First-principles data

crystal; case; theory; remark; result
bcc Mo symmetric tilt Σ9 (114)/[1-10] GB with V solute; substituting on the most open Mo site, one solute atom per 0.84 nm²; r2SCAN; this method missed its lab check; segregation energy from a substitutional site in bulk Mo (negative if bound) 0.36 eV
TaI5* → TaI4* + I* over Al-terminated Al3Ta(110) in the presence of 5.0 C2H5 per nm²; 1.4 nm² cell; r²SCAN+rVV10//rev-vdW-DF2; "the same calculation in rev-vdW-DF2 missed its lab check on clean surfaces' barriers; the layer rearranges into a higher form than its reference, and a lower one may exist; it binds differently on the clean surface"; energy of the transition state less that on the clean surface, both relative to the gas 2.09 eV